{"formula": "ScSbSe3", "sg": "Cm", "xc": "r2SCAN+D3(BJ)", "volume [Å³/atom]": 25.4}
{"formula": "UPtGa", "sg": "P6̄2m, no. 189", "xc": "PBEsol+SOC", "net magnetic moment [μB/atom]": 0.56, "expt.": "saturation moment per atom 0.4 μB (Fe2P type, polycrystal, 4.2 K, spontaneous moment)"}
{"formula": "SrAg₂Al₃", "sg": "P6/mmm, no. 191", "case": "neutral Xe interstitial (Xeᵢ), 36-atom cell, μ_i = μ_i(pure element)", "xc": "DFT (PBEsol)", "formation energy [eV]": 5.14}
{"formula": "Zr₄Pt₄SnGeSi₂", "sg": "Pm, no. 6", "xc": "DFT (r2SCAN)", "volume [Å³/atom]": 19.8}
{"formula": "HfNbIn", "sg": "I4mm", "case": "(110) surface, 7.5 Å film", "xc": "DFT (PBEsol)", "surface energy [J/m2]": 1.81}
{"formula": "CdHgS₂", "sg": "I4̄2d, no. 122", "case": "Ga replacing Cd (Ga_Cd), 1 out of 8", "xc": "DFT (r2SCAN)", "substitution energy [eV]": 0.41}
{"formula": "orthorhombic perovskite BiInO₃(100) surface", "sg": "Pna2₁, no. 33", "case": "8.9 Å thick layer", "xc": "hybrid DFT (HSE06)", "ionization energy [eV]": 6.74}
{"formula": "CaMgTi₂O₆", "sg": "R3, no. 146", "case": "Cu replacing Mg (Cu_Mg), 1 out of 4", "xc": "DFT (r2SCAN)", "lattice constant a [Å]": 5.178, "lattice constant c [Å]": 14.29, "mean distance from the doped site to its 6 nearest neighbours [Å]": 2.113, "change in volume per atom [%]": -0.094}